First-principles data

formula	symmetry	case	method	remark	result
AuCuO₂	R3̄m	-	BLYP	doubtful: the run may have ended in a false, metastable or unconverged electronic or spin state	near-Fermi-level density of states (DOS, window half-width ≈ 0.2 eV) 0.961 states/eV per atom; Fermi velocity averaged over the Fermi surface 2.577 10⁵ m/s; maximum local spin moment 0.000 μB
SrIr2	Fd-3m	-2.4% uniaxial strain along [111]	DFT (PBE)	doubtful: the average over energy may be far from the value at the Fermi level itself, and can even change the other way	near-Fermi-level density of states (DOS, window half-width ≈ 0.2 eV) 1.050 states/eV per atom
Zn₂CaNSb	Pmmm	external pressure of 1.5 GPa	revTPSS	-	near-Fermi-level density of states (DOS, window half-width ≈ 0.2 eV) 0.279 states/eV per atom
PtAgCu2	R3m	on the lattice of NiAgCu2	DFT (PBE)	-	near-Fermi-level density of states (DOS, window half-width ≈ 0.2 eV) 0.310 states/eV per atom; Fermi velocity averaged over the Fermi surface 9.369 10⁵ m/s